DFT results

## Si(100)-(2×1), with one F on each dimer atom, one impact of a neutral 5 eV Cl atom, incident along the normal, on a line that passes 1.31 Å from Si 2.5 Å below the top and 0.63 Å from Si 3.9 Å below the top, slab at 0 K, depths below the host's highest atom, negative above it
r2SCAN molecular dynamics results
remark: the total energy wasn't well conserved; one trajectory, not a mean
potential energy change at 73.8 fs: -0.78 eV
potential energy change at 86.4 fs: 1.00 eV
potential energy change at 97.7 fs: 2.35 eV
potential energy change at 106.5 fs: 2.71 eV
potential energy change at 175.5 fs: 2.34 eV
potential energy change at 229.5 fs: 1.24 eV